Computed values

An unsupported 1.13-nm-thick nanosheet with (110) faces, made of CoSi2 (cobalt disilicide) [Fm-3m, cubic] (6 atomic layers, with 5 H atoms/nm² adsorbed in an ordered layer on the top face) was studied in RPBE on rescaled r2SCAN geometries (remark: not checked against measurements), where its adsorption energy per H atom relative to ½ H2 (negative = bound, no ZPE) equals -0.11 eV.

An In atom (with a share of the trapped electrons; neighbours O at 2.06, 2.11 and 2.13 Å; nearest metal Ga at 2.64 Å; 5.34 Å from the defect) at interstitial H (charge -1; as a hydroxyl; nearest metals In at 2.5 Å, In at 2.7 Å, In at 2.7 Å, In at 2.7 Å and In at 2.8 Å) in amorphous In-Ga oxide (In:Ga = 2:1) was studied in HSE06 on r2SCAN geometries (remark: such values missed their lab check, which had only other elements; a learned potential made the glass; metals trap two of the electrons, and in HSE06 such forms are almost never as stable as charge +1; includes a lasting rearrangement of the glass), where its ¹¹⁵In nuclear quadrupole coupling constant (C_Q) equals 372 MHz and its EFG tensor asymmetry equals 0.09.

Within B3LYP-D4/C-PCM with no outer waters, the aqueous [Hg(CH2N5)(OH)(H2O)] complex (T-shaped, singlet, ligand bound by 1 ring N; ligand, in any protonation state: 5-aminotetrazolate) is found to have a bond distance d(O–H) for the H with the most positive atomic charge of 0.970 Å, a ZPVE of 231.8 kJ mol⁻¹ and a CN_Hg of 3.

the intermediate in the aqueous cleavage of the Si-Si bond of SiH2(SiH3)-SiH3 (a cluster model of silicon) by HF (2 further explicit waters, etchant at 1 mol/L, associative path; at this point: adduct) was studied in ωB97M-V/SMD//B3LYP-D4, where its Si(central)–Si(leaving) Wiberg index equals 0.77, its partial charge on the central Si from IAO population analysis equals 0.61 e, its net atomic charge of the leaving Si from IAO population analysis equals 0.17 e and its new-bond Si–F Wiberg index equals 0.35.

the tetragonal (P42/nmc) phase of HfO2 doped with Gd on 6.25% of cation sites, with 1.56% of the O sites vacant for charge compensation (clamped to the polar phase's (001) plane at -3% biaxial strain, in its own lowest orientation, one quasi-random Hf30Gd2O63 cell) was studied in DFT-LDA (remark: the same calculation in r2SCAN+rVV10 missed its lab check), where its ΔE vs. polar Pca21 film equals -2.3 meV per formula unit.

a free-standing (001) film of 6 cation layers cut from polar orthorhombic (Pca21) ZrO2 (polar axis c, 1×2 cell, with 2 × (OH⁻ added on the positive face and H⁺ added on the negative face), doped with 2 Sc for Zr and 1 O vacancy per 53 Å² cell, dopants in the outermost cation layer at the polarization's negative face) was studied in r2SCAN on r2SCAN+rVV10 geometries (remark: not checked against measurements), where its Sc substitution energy, bixbyite-structure Sc2O3 consumed and monoclinic ZrO2 produced equals -0.150 eV per Sc.

Within r²SCAN, K migration by the interstitial mechanism in zinc-blende InP [F-43m] (path: the lowest for long-range travel, charge +1) (remark: this method missed its lab check) is found to have an energy barrier to migration with the cell volume changed hydrostatically by -1.5% of 1.338 eV, an energy barrier to migration with the cell volume changed hydrostatically by +1.5% of 1.257 eV, a lowest migration barrier over all orientations under -2% biaxial strain in the (001) plane of 1.333 eV, a lowest migration barrier over all orientations under +2% biaxial strain in the (001) plane of 1.236 eV, an E_m under [110] uniaxial stress at -1% strain (most favourable orientation) of 1.261 eV and an E_m under [110] uniaxial stress at +1% strain (most favourable orientation) of 1.238 eV.

Zn on Ga's site next to Zr on Ga's site in beta-Ga2O3 [C2/m] (charge +1, spin 1/2, on the Ga site with 4 O at a mean 1.84 Å and the Ga site with 6 O at a mean 2.00 Å, about C1 symmetry, nucleus: Ga with 4 O at 1.81 to 1.90 Å, 1.9 Å from the atom with the most spin) was studied in DD-PBE0 on HSE06 geometries (remark: the isotropic part lacks core polarization), where its gallium-69 contact hyperfine constant equals -61.5 MHz and its ⁶⁹Ga anisotropic hyperfine parameter b (A∥ = a + 2b) equals -0.92 MHz.

Within ωB97M-V/C-PCM//B3LYP-D4, water-induced Si–Si bond scission in the SiH(SiH3)2-SiH3 cluster model of silicon in aqueous solution (4 further explicit waters, in pure water, direct path with no adduct) (remark: this method missed its lab check) is found to have a Gibbs free energy barrier at 25 °C (largest rise from the reactants or any preceding minimum) of 160.3 kJ mol⁻¹ and a common logarithm of the transition-state theory (TST) rate per bond per second in pure water at 25 °C of -15.3.

Within DD-PBE0 on HSE06 geometries, Ag on Zn's site next to N on O's site in wurtzite ZnO [P63mc] (charge +1, spin 1/2, about Cs symmetry, nucleus: O with 1 N at 1.27 Å and 2 Zn at 2.10 Å, 1.27 Å from the atom with the most spin) (remark: this charge is never the stable one; the ground state is unsure) is found to have a ¹⁷O A_iso of -36.4 MHz, a uniaxial hyperfine constant b of the oxygen-17 nucleus (A∥ = a + 2b) of 35.5 MHz, a ¹⁷O quadrupole coupling constant of -8.52 MHz and a spin-up minus spin-down electron count in the atom's Voronoi cell of 0.367 electrons.

Within r²SCAN, an O atom (bonded to 1 In and 2 Ga; 3.81 Å from the defect) at an O vacancy (charge +2; the missing O was bonded to 2 Ga and 1 Zn; nearest metals Zn at 2.1 Å, Ga at 2.3 Å, Ga at 2.9 Å, Ga at 3.0 Å and Zn at 3.7 Å) in amorphous 1:2:1 indium-gallium-zinc oxide (remark: such values missed their lab check; a learned potential made the glass) is found to have a ¹⁷O quadrupolar coupling constant C_Q of 5.84 MHz and an EFG tensor asymmetry of 0.15.

a Si dangling bond (backed by three C) near the interface of SiO2 on the polar faces of 4H-SiC (model 3) (0.6 Å into the 4H-SiC from interface 1, the Si face, (0001), of 4H-SiC against SiO2, total charge 0, reaction: Si• + HCl → Si-Cl + H) was studied in r2SCAN+rVV10 (remark: one path at one site in one model; not checked against measurements), where its E(separated products) − E(separated reactants) equals -0.20 eV.

a near-interfacial N-vacancy defect in a stack of hexagonal BN on single-layer WSe2 (1.9 Å into the h-BN from interface 1) was studied in HISS (remark: one site in one model; shallow levels aren't counted; includes a wider rearrangement of the stack), where its lowest-energy charge state throughout the monolayer WSe2 gap equals 1 e.

Within GGA-PBEsol, a single Ga adatom on monolayer 1T-SnS2 (remark: the same calculation in r2SCAN+rVV10 missed its lab check on metal adatoms) is found to have an adatom binding energy relative to the free atom (negative = bound) of -2.661 eV.

the reaction SiH4* → SiH3* + H* on Si-terminated IrSi(011) (axes b < a < c) precovered with 4.4 PF3 per nm² (1.57 nm² cell) was studied in rev-vdW-DF2 (remark: this method missed its lab check on clean surfaces' barriers; the saddle is mainly another motion than the bond's breaking), where its activation energy (E_a) relative to the adsorbed reactant state equals 0.19 eV and its energy of the activated complex relative to the reactant in the gas phase equals -0.05 eV.

plasma-free ALD of Cu metal on Cu(111) with [CuCl]3 and N2H4 (doses: 10 Pa for 2 s then 100 Pa for 10 s, with 5 s purges) was studied in a mean-field microkinetic model on rev-vdW-DF2 (worse than guessing on published processes) (remark: this model missed its lab check; growth may be false or begin too cold, as the functionals may put it too far downhill), where its lowest deposition temperature within the ALD window, scanned from 50 to 400 °C equals 200 °C.

P in an interstitial position in zinc-blende cadmium(II) telluride [F-43m, cubic] was studied in r2SCAN+rVV10 with HSE06 band edges (remark: a lower state may be missing), where its no-phonon line energy for hole trapping by the defect in charge state 0 equals 0.85 eV.

Within RPBE on rescaled r2SCAN geometries, the V_N–F complex in Nb2N (niobium subnitride) [P-31m, trigonal] (the lowest of the inequivalent N sites, F next to 6 Nb, including the vacancy's formation, F taken from HF with release of H2, removed N referred to the pure element) (remark: not checked against measurements) is found to have a solution energy without ZPE correction of 4.62 eV and a heat of solution with the ZPE correction calculated in r2SCAN of 4.56 eV.

an O vacancy near the SiO2/Si0.75Ge0.25(001) interface, with Si0.75Ge0.25 strained to Si (5.6 Å into the amorphous SiO2 from interface 1, at a site bonded to 2 Si) was studied in TASK (remark: one site in one model; shallow levels aren't counted), where its charge state stable throughout the band gap of Si0.75Ge0.25 equals 0.00 e.

Within DD-RSH-CAM, vanadium (V, which isn't a vacancy) on Al's site in zinc-blende AlP [F-43m] (remark: less sure for a partly filled d or f shell; this method missed its lab check) is found to have a (1−/0) charge transition level above the VBM of 2.04 eV and a (1−/0) charge transition level below the CBM of 0.45 eV.

SiH2I2* dissociation into SiHI2* and H* on the Si-terminated (112) surface of tetragonal WSi2 with 5.6 preadsorbed I atoms per nm² (1.24 nm² cell) was studied in optB88-vdW//rev-vdW-DF2 (remark: not checked against measurements; the surface itself rearranges; the layer rearranges into a higher form than its reference, and a lower one may exist; the layer has a lower arrangement that the search missed; may include a further rebuilding of the surface), where its surface reaction energy ΔE, each adsorbate in its own cell equals 0.45 eV.

C on O's site next to Zn on Al's site in α-Al2O3 [R-3c] (charge 0, spin 1/2, about C1 symmetry, nucleus: Al with 5 O at 1.85 to 1.99 Å and 1 C at 2.04 Å, 2.04 Å from the atom with the most spin) was studied in r2SCAN on HSE06 geometries (remark: this charge is never the stable one; the isotropic part lacks core polarization), where its isotropic component of the aluminum-27 hyperfine interaction equals 44.5 MHz and its ²⁷Al anisotropic hyperfine constant b (A∥ = a + 2b) equals 6.75 MHz.

The F–vacancy complex (F_{O}–V_{O}) in alpha-quartz silicon(IV) oxide (net spin 0 μB at charge +3 and 1 μB at charge +2, in a metastable form at charge +3) was studied in r²SCAN (remark: one charge is never the lowest (negative U); the pair isn't bound at some charges; an unsure charge correction; such values missed their lab check), where its relaxation energy in charge state +2, from the equilibrium geometry of charge state +3 equals 3.12 eV.

the Li-Rh compound LiRh3 [Imm2, orthorhombic] was studied in r2SCAN + spin-orbit coupling (remark: not checked against measurements), where its G/A (ballistic) across (111) equals 1.29 ×10¹⁵ S/m² and its orientation-averaged ballistic conductance per unit area equals 1.13 ×10¹⁵ S/m².

The Pt–S complex (Pt_{Si}–S_{Si}) in diamond cubic elemental silicon [Fd-3m, cubic] (net spin 1 μB at charge +1 and 2 μB at charge 0) was studied in DD-r2SCAN (remark: the spin is unsure; such values missed their lab check), where its relaxation energy in charge state +1, from the equilibrium geometry of charge state 0 equals 0.12 eV, its Huang–Rhys factor in charge state +1, starting from the geometry of charge state 0 equals 5.5, its energy of the effective phonon mode at charge +1, 1D configuration coordinate for the +1/0 transition equals 22 meV, its relaxation energy in charge state 0, from the equilibrium geometry of charge state +1 equals 0.12 eV, its Huang–Rhys factor in charge state 0, starting from the geometry of charge state +1 equals 5.4 and its energy of the effective phonon mode at charge 0, 1D configuration coordinate for the +1/0 transition equals 21 meV.

Within RPBE//r2SCAN+rVV10, the reaction N-H* + Al(OiPr)3 → N-Al(OiPr)2* + iPrOH (first ligand exchange) on β-Si3N4(0001) surface with 6.0 NH2/nm² and 6.0 NH/nm² (1.50 nm² cell) (remark: not checked against measurements) is found to have an initial-state adsorption energy ΔE_ads (negative if energetically favourable) of -0.56 eV, a reaction energy from separated reactants to separated products of 0.59 eV, an E(separated products) − E(separated reactants) at the best site found of 0.36 eV, an energy of the adsorbed products relative to the separated reactants, prior to desorption of 0.26 eV and a desorption energy E_des of the gaseous product of 0.33 eV.

An O atom (bonded to 1 Ga and 3 Zn; 2.66 Å from the defect) at an O vacancy holding one H (charge -1; as H on metal; the missing O was bonded to 1 Ga and 3 Zn; nearest metals Ga at 1.6 Å, Zn at 1.7 Å, Zn at 2.1 Å, Zn at 2.2 Å and Zn at 3.0 Å) in amorphous Ga-Zn-O with Ga:Zn = 1:5 was studied in r²SCAN (remark: not checked against measurements; a learned potential made the glass; it may ionize in a larger cell; metals trap two of the electrons, and in HSE06 such forms are almost never as stable as charge +1; without the cell's charged background, about 0.2 eV higher per unit of positive charge; with the core hole its sign may differ), where its initial-state O 1s binding energy relative to the average for oxygen in the defect-free film equals 0.83 eV and its initial-state O 1s core-level binding energy shift relative to the same atom in the defect-free structure equals -0.14 eV.

Within r2SCAN+rVV10, the reaction Mg* + 2 F* + 2 HI(g) → Mg vacancy + MgI2(g) + 2 HF(g) at a top Mg atom (originally bonded to 5 F) on (110) surface of MgF2 (1.58 nm² cell) (remark: this method missed its lab check on which materials etch) is found to have an overall energy of reaction per atom etched of 5.65 eV.

Within PBEsol on HSE06 geometries, the In–Cu complex (In_{Hf}–Cu_{i}) in monoclinic hafnium(IV) oxide (charge -1, spin 1/2, about C1 symmetry, nucleus: O with 1 Cu at 1.97 Å, 2 Hf at 2.07 to 2.12 Å and 1 In at 2.20 Å, 1.97 Å from the atom with the most spin) (remark: this charge is never the stable one) is found to have a ¹⁷O A_iso of -29.7 MHz, a uniaxial hyperfine constant b of the oxygen-17 nucleus (A∥ = a + 2b) of -13.0 MHz, a ¹⁷O quadrupole coupling constant of -2.45 MHz and a spin-up minus spin-down electron count in the atom's Voronoi cell of 0.081 electrons.

Within HISS, Mn on the Ti site in tetragonal strontium titanium trioxide [I4/mcm, tetragonal] (net spin 4 μB at charge -1 and 5 μB at charge -2) (remark: the carrier changes its orbital on the way; depends on the cell's size; may include a distortion of the host itself; from an extrapolated curve; such barriers missed their lab check, and real ones can be far lower) is found to have a classical barrier to hole trapping by the defect in charge state -2, from configuration-coordinate curves of 0.43 eV.

Within HSE06-D3(BJ)//r2SCAN+rVV10, a neutral Be atom on In's site in clean InAs(110) surface (1.57 nm² cell) (remark: r2SCAN+rVV10 missed its lab check; its electronic state is in doubt; may include the trapping of the dopant's carrier) is found to have a total-energy difference E_surface layer − E_6th layer of -0.10 eV, a total-energy difference E_2nd layer − E_6th layer of -0.19 eV, a ΔE_seg from layer 6 to layer 3, negative when the atom prefers layer 3 of -0.03 eV and an energy of the atom in the fourth layer relative to the sixth layer of -0.03 eV.

Within RPBE on r2SCAN+rVV10 geometries, one Au atom on free-standing monolayer 1H-MoS2 with two S vacancies, one in each face and as close as they can be, at 4% biaxial tension (remark: not checked against measurements; leaving the opening costs more) is found to have a penetration barrier through the sheet from the landing site of 1.58 eV.